| Compound | Symmetry | System | Theory | Result |
|---|---|---|---|---|
| NiCo2FeB4 | No. 6 | Al replacing B (Al_{B}) (site 3 of 4), 1 out of 16 | r²SCAN | substitutional energy 2.23 eV |
| (1 1 0) AgZrMg surface | No. 129 | 11.6 Å thick film | HSE | density of states N(E) averaged over approximately E_F ± 0.2 eV 0.588 states/eV per atom |